Formula  Space group  Case  Method  Remark  Result  measured
zinc-blende aluminium arsenide  -  -  DFT-LDA  -  hole conductivity effective mass (directional harmonic mean) 0.231 m_e  -
Cd3ZnS2Se2  Pm  [010] axis strained by +1.5%, remaining dimensions unchanged  GGA-PBE  -  hole conductivity effective mass (directional harmonic mean) 0.242 m_e; ΔE vs. the undeformed cell 0.982 meV/atom; σ_uniaxial (tensile > 0) 1.054 GPa  -
SnPt2S6  P-3m1  -  GGA-PBE  doubtful: the gap is so narrow that the bands may be inverted  hole conductivity effective mass (directional harmonic mean) 1.209 m_e  -
silver indium disulfide  I-42d  in the AgInSe2 lattice  GGA-PBE  doubtful: the gap is so narrow that the bands may be inverted  hole conductivity effective mass (directional harmonic mean) 0.168 m_e  -
zinc-blende aluminium antimonide  -  -  PBE+D3(BJ)  -  hole conductivity effective mass (directional harmonic mean) 0.179 m_e  hole mass = 0.4 m_e (zincblende, 300 K)
lithium orthotellurate  R-3  +3.6% biaxial strain parallel to (0001)  DFT-LDA  doubtful  hole conductivity effective mass (directional harmonic mean) 6.212 m_e  -
Sr3Hf2PbO9  P-3m1  -  r²SCAN  doubtful  hole conductivity effective mass (directional harmonic mean) 1.228 m_e  -
Cd3ZnSe4  P3m1  under +3% shear between [11-20] and [1-100]  GGA-PBEsol  -  hole conductivity effective mass (directional harmonic mean) 0.146 m_e  -
KNaH2O2  Pm  -  GGA-PBEsol  doubtful  hole conductivity effective mass (directional harmonic mean) 1.597 m_e  -
lanthanum scandium oxide  Pnma  in the LaYO3 lattice  GGA-PBE  -  hole conductivity effective mass (directional harmonic mean) 1.619 m_e  -
Sc2YAl2N5  C2/m  -  mBJ  -  hole conductivity effective mass (directional harmonic mean) 0.495 m_e  -
HgP2  P21/c  -  PBE+D3  doubtful: the gap is so narrow that the bands may be inverted  hole conductivity effective mass (directional harmonic mean) 0.195 m_e  -